Q: What does PET-OMat-S (machine-learned potential) give for Zr2Pd3CoSi4 in C222?
A: The shear modulus (Hill average) is 61.79 GPa, the Young's modulus (Hill average) is 164.2 GPa, the highest zone-centre vibration of the computed cell is 501.2 cm⁻¹, the energy of mixing from Co2ZrSi2 and Pd2ZrSi2 in the I4/mmm structure is 27.11 meV/atom, the Poisson's ratio (Hill average) is 0.329 and the longitudinal speed of sound in a polycrystal is 5.776 km/s.

Task: estimate the GGA-PBEsol result for the (10-11) surface of Ni2CuGe4 in R-3m (9.8 Å film).
Answer: work function 4.67 eV

Q: What does r2SCAN+D4 give for the Zn3Hg2Se4Te (010) surface in R3m (8.4 Å film)?
A: The ionization potential is 5.66 eV.

Task: estimate the HSE result for In6Ag3Ba2 in P-62m.
Answer: density of states within about 0.4 eV of the Fermi level 0.397 states/eV per atom

Q: What does r²SCAN give for GaCuTa4 in I422?
A: The density of states within about 0.4 eV of the Fermi level is 0.648 states/eV per atom.

Task: estimate the r²SCAN result for the PdPt4Ti5 (110) surface in P4/mmm (7.9 Å film).
Answer: mean distance to the nearest neighbour 2.650 Å, distance between the film's outermost nuclei 6.372 Å and shortest distance between two atoms 2.578 Å

Q: What does MGGAC give for the CdPdLa (10-10) surface in P-62m (19.8 Å film)?
A: The density of states within about 0.2 eV of the Fermi level is 0.752 states/eV per atom.

Task: estimate the HSE result for a neutral vacancy on the As sublattice (site 4 of 5) in Ga6InP2As5 in Cm (42-atom cell, from the pure elements) (remark: doubtful: it includes the strain energy of another functional's geometry).
Answer: formation energy 3.98 eV